Calculated properties

Compound  Space group  System  Theory  Remark  Result
1T-tin diselenide  #164  Nb incorporated on the Sn sublattice, in the growth that favours it most  r²SCAN+rVV10 with HSE06 band edges  -  formation energy with Fermi level at valence band top (charge +1) 0.05 eV; formation energy with Fermi level at valence band top (charge 0) 0.75 eV; formation energy with Fermi level at valence band top (charge -1) 1.98 eV
monoclinic gallium(III) sulfide  #9  Ga on the S site, site 4a at 0.2 0.09 0.63, in the growth that favours it most  r²SCAN with HSE06 band edges  further charges may be stable  formation energy with Fermi level at valence band top (charge +3) -0.54 eV; formation energy with Fermi level at valence band top (charge +2) 0.23 eV; formation energy with Fermi level at valence band top (charge +1) 0.49 eV; formation energy with Fermi level at valence band top (charge 0) 2.14 eV; formation energy with Fermi level at valence band top (charge -1) 4.16 eV; formation energy with Fermi level at valence band top (charge -2) 7.38 eV